First-principles data

At the r2SCAN+rVV10 level, Pmmn Cu3Ge(001) on Fm-3m NaCl(110) shows a shortest distance across of 2.50 Å and an interface dipole of 0.680 eV. According to r2SCAN+rVV10, Pm-3m NdB6(111) on P63/mmc Lu(0001) has a work of separation of 2.53 J/m², a shortest distance across of 2.39 Å and a contact potential of 0.344 eV. According to r2SCAN+rVV10 with HSE06 band edges, F-43m GaP(111)B on F-43m AlP(111)A, fit 3 has a valence offset (film less substrate) of 0.689 eV and a conduction offset (film less substrate) of 0.637 eV. When the interface of AlP with GaP (zincblende) is measured, the valence band offset is 0.55 eV (GaP's edge is the higher). At the r2SCAN with hybrid band edges level, a-Al0.5Er0.5O1.09N0.27 on GaN (remark: a learned potential made the glass; 4f levels left out) shows a hole barrier of 0.572 eV. According to HSE06 + spin-orbit coupling, the Ga0.625In0.375As/Ga0.375In0.625P heterojunction (substrate: Ga0.625In0.375As(001)) has an electron barrier from the first layer into the second of 0.391 eV, a hole barrier from the first layer into the second of 0.368 eV, a calculated first layer's gap of 0.743 eV and a calculated second layer's gap of 1.50 eV. According to r2SCAN+rVV10, Si(111) [Fd-3m] on top of BaTe2(112) [I4/mcm] has a shortest distance across of 2.60 Å. According to r2SCAN+rVV10 with HSE06 band edges, ZrSe2 on Sb2Te3 has an electron barrier from the lower sheet into the upper of -0.300 eV. According to r2SCAN+rVV10, I4/mmm Gd2BiO2(001) on Pm-3m ScRh3(100), fit 2 has a work of separation of 3.31 J/m², a shortest distance across of 2.76 Å and a contact potential of -0.951 eV. At the r2SCAN+rVV10 with HSE06 band edges level, a ZnGeP2(110) [I-42d]/Ga2AsP(100) [P-4m2] [zincblende (110)] heterostructure shows a valence offset (film less substrate) of -0.217 eV and a conduction offset (film less substrate) of -0.109 eV. At the r2SCAN+rVV10 with HSE06 band edges level, a TiS3(001) [P21/m]/HfO2(110) [Fm-3m] heterostructure shows a valence offset (film less substrate) of 0.0192 eV and a conduction offset (film less substrate) of -4.33 eV. According to an optimally tuned hybrid (PBE-based, with a spin-orbit correction), BaZrN2 in P4/nmm, no. 129 has a calculated excess of the least direct gap over the band gap, by the optimally tuned hybrid of 0.00 eV. At the r2SCAN+rVV10 level, ScPt3(111) [Pm-3m] on top of NbIr3(111) [Pm-3m] shows a work of separation of 5.41 J/m², a shortest distance across of 2.75 Å and a contact potential of -0.379 eV. At the DFT-r2SCAN level, amorphous SiO2/HfO2 with an oxide layer of 75% Ga and 25% Ge (remark: a learned potential made the glass) shows a threshold shift of 0.175 V, an added thickness of 2.20 Å and an energy per cation from its crystalline oxide of 0.315 eV. At the r2SCAN+rVV10 level, MoTe2(0001) [P63/mmc] on top of CdTe(111)A [F-43m], coincidence cell 2 shows a work of separation of 0.301 J/m², a shortest distance across of 3.45 Å and an interface dipole of -0.273 eV. At the r2SCAN+rVV10 with HSE06 band edges level, R-3m Sr2NBr(10-14) on F-43m ZnSe(110) shows a valence offset (film less substrate) of -0.697 eV and a conduction offset (film less substrate) of -0.160 eV. At the HSE06 + spin-orbit coupling level, the AlSb/InSb0.25P0.75 heterojunction (substrate: GaSb(001)) shows an electron barrier from the first layer into the second of -0.992 eV, a hole barrier from the first layer into the second of 0.158 eV, a calculated first layer's gap of 1.46 eV and a calculated second layer's gap of 0.622 eV.